First-principles data

Cu3In2 in P-3m1, (0001) surface, 5.4 Å film / DFT (r2SCAN) / work function Φ: 4.30 eV
MgScNiCu in F-43m, (110) surface, 6.6 Å film / TASK / work function Φ: 3.43 eV